First-principles data

At the r²SCAN level, the (0001) facet of B2 Ca1 Cu2 Na1 Pt6 [P6/mmm] (slab: large) shows an E$_{ads}$(H) from r2SCAN of -0.81 eV.

At the r2SCAN+rVV10 level, the (01-12) facet of In2 Na4 Te3 [R-3m] shows a valence band maximum below the vacuum level of 3.65 eV.

At the r²SCAN level, Ag1 Cu2 O4 [P2$_1$] shows a max. atomic moment of 0.44 μ_B, a μ$_{0M}$ of 0.00 T, a magnitude of the spin polarisation P at the Fermi energy of 0.00 % and a FM stabilisation energy against the most favourable competing order of -13 meV per magnetic atom.

According to the study of doping limits (r2SCAN, against HSE06's band edges), Cd1 Cu2 S1 Se3 Sn1 [Cm] has an n-type Fermi-level pinning position below the conduction band edge of 0.05 eV and a p-type pinning level E$_{pin}$ − E$_{VBM}$ of 0.13 eV.